{"formula": "Pm7RhBr12", "sg": "R-3", "xc": "r2SCAN+rVV10", "formation enthalpy [eV per atom]": -1.85}
{"formula": "Ca2Ir2GaAl3", "sg": "Cm", "xc": "r²SCAN", "modulus of elasticity in shear [GPa]": 41.1, "E [GPa]": 101, "ν": 0.23, "crystallographic density Dx [g cm⁻³]": 6.41, "bulk modulus of elasticity [GPa]": 59.4, "elastic anisotropy index Aᵁ": 0.81}
{"formula": "Au5Bi2Sb2", "sg": "C2/m", "xc": "r2SCAN+rVV10", "small-sphere absorption in water over the 400–700 nm range [μm²/μm³]": 14, "small-sphere absorption in water over the 700–1350 nm range [μm²/μm³]": 2.8}
{"formula": "Sc6SnAs2Se3", "sg": "C2/m", "case": "Sn-119 Moessbauer spectrometry", "xc": "r²SCAN", "Sn isomer shift δ (vs. CaSnO3 or SnO2) [mm/s]": 1.95, "Sn Mössbauer ΔEQ [mm/s]": -0.33, "electric field gradient Vzz at Sn [×10²¹ V/m²]": 3.79, "asymmetry parameter of the electric field gradient at Sn": 0.49}
{"formula": "Ta4FeSi3", "sg": "I4/mcm", "xc": "r²SCAN", "Fe–Fe nearest-neighbor distance [Å]": 2.44, "Si–Si nearest-neighbor distance [Å]": 2.44, "nearest-neighbour bond length d(Fe–Si) [Å]": 2.47, "nearest-neighbour bond length d(Ta–Si) [Å]": 2.60}
{"formula": "CaCu2F6", "sg": "C2/m", "xc": "r2SCAN+U", "net magnetization [Bohr magnetons per atom]": 0.00}
{"formula": "Zr2VIr3", "sg": "P6_3/mmc", "xc": "r²SCAN", "Zr 4d contribution to N(EF) in states per eV per Zr atom": 1.02, "V 3d contribution to N(EF) in states per eV per V atom": 1.44, "Ir 5d contribution to N(EF) in states per eV per Ir atom": 0.53}
{"formula": "TlLuGeSe3", "sg": "P2_1/m", "xc": "r2SCAN+rVV10", "nearest-neighbour bond length d(Ge–Se) [Å]": 2.47, "nearest-neighbour bond length d(Lu–Se) [Å]": 2.76, "nearest-neighbour bond length d(Tl–Se) [Å]": 3.20}
{"formula": "La8PtZn2", "sg": "C2/m", "xc": "r²SCAN", "ε2 at 0.5 eV excluding the intraband (Drude) term": 82, "ε2 at 0.75 eV excluding the intraband (Drude) term": 65, "ε2 at 1 eV excluding the intraband (Drude) term": 51, "ε2 at 1.25 eV excluding the intraband (Drude) term": 43, "ε2 at 1.5 eV excluding the intraband (Drude) term": 37, "ε2 at 2 eV excluding the intraband (Drude) term": 23}
{"formula": "La2IrGa3", "sg": "Fmmm", "xc": "r²SCAN", "number of electrons in occupied 5d states per La atom": 2.0, "occupied La 5d band centre relative to EF [eV]": -2.26, "number of electrons in occupied 4f states per La atom": 0.2, "occupied La 4f band centre relative to EF [eV]": -1.46, "number of electrons in occupied 5d states per Ir atom": 8.0, "occupied Ir 5d band centre relative to EF [eV]": -2.37}
{"formula": "FrUBr6", "sg": "R-3m", "xc": "r2SCAN+U", "ab-plane hole mass [mₑ]": 2.8, "hole effective mass along the c axis [mₑ]": 2.2}
{"formula": "CsK2NpO4", "sg": "C2/m", "xc": "r²SCAN", "size of the spin moment per neptunium atom with spin-orbit interaction included [μ_B]": 1.61, "net spin magnetisation including spin-orbit coupling [μB per formula unit]": 1.90}
{"formula": "Sc2RuIn", "sg": "P4/mmm", "xc": "r²SCAN", "plasma frequency [eV]": 4.33, "root mean square (RMS) electron velocity on the Fermi surface [×10⁵ m/s]": 6.70, "product of electrical resistivity ρ and carrier mean free path λ [×10⁻¹⁶ Ω m²]": 18.2, "smallest principal plasma frequency [eV]": 3.71, "largest intraband plasma frequency [eV]": 5.35, "ρλ product along the best axis [×10⁻¹⁶ Ω m²]": 12.4}
{"formula": "Sc7Co2S2", "sg": "Imm2", "xc": "r²SCAN", "ε2 at 0.5 eV excluding the intraband (Drude) term": 48, "ε2 at 0.75 eV excluding the intraband (Drude) term": 40, "ε2 at 1 eV excluding the intraband (Drude) term": 34, "ε2 at 1.25 eV excluding the intraband (Drude) term": 21, "ε2 at 1.5 eV excluding the intraband (Drude) term": 18, "ε2 at 2 eV excluding the intraband (Drude) term": 17}
{"formula": "C4H6LiN3O6", "sg": "P-1", "xc": "r2SCAN+rVV10", "E_hull [meV atom⁻¹]": 149, "cohesion energy [eV per atom]": 4.74, "crystallographic density Dx [g cm⁻³]": 1.89}
{"formula": "ScZr3Zn4", "sg": "P4/mmm", "xc": "r²SCAN", "R(450 nm) [%]": 49, "R(550 nm) [%]": 55, "R(633 nm) [%]": 54, "R(650 nm) [%]": 53}
{"formula": "K3PrTm2Se6", "sg": "C2/m", "xc": "r2SCAN+rVV10", "remark": "4f levels left out", "E_hull [meV atom⁻¹]": 8, "crystallographic density Dx [g cm⁻³]": 5.15}
{"formula": "BaGaN", "sg": "C2/m", "xc": "r²SCAN", "net magnetization [Bohr magnetons per atom]": 0.00}
{"formula": "Pd8Pt2In", "sg": "C2/m", "xc": "r²SCAN", "Pd 4d contribution to N(EF) in states per eV per Pd atom": 1.23, "Pt 5d contribution to N(EF) in states per eV per Pt atom": 1.78, "In 5s contribution to N(EF) in states per eV per In atom": 0.074, "In 5p contribution to N(EF) in states per eV per In atom": 0.16}
{"formula": "Ca2CuRuO6", "sg": "C2", "xc": "r2SCAN+U", "calculated bandgap energy [eV]": 0.00}
{"formula": "FePuF6", "sg": "P-1", "xc": "r2SCAN+U", "formation enthalpy [eV per atom]": -3.35}
{"formula": "Au2SnSb", "sg": "R-3m", "xc": "r²SCAN", "calculated bandgap energy [eV]": 0.00}
{"formula": "Sc3Rh4Al", "sg": "R-3m", "xc": "r²SCAN", "worst-axis resistivity scaling figure of merit ρ0 × λ [×10⁻¹⁶ Ω m²]": 40.5}
{"formula": "Mg3Rh2Pd", "sg": "P4/mmm", "xc": "r²SCAN", "CIELAB lightness L*": 82, "CIE 1976 a* coordinate": -1, "b* coordinate in CIELAB colour space": 7, "C* value in CIELAB color space": 7}